Simulation summary

| crystal | method | remark | D_0 [eV] |
|---|---|---|---|
| the gas-phase dissociation BiBr3 → BiBr2 + Br | ωB97M-V//ωB97X-D3(BJ) | not checked against measurements | 2.43 |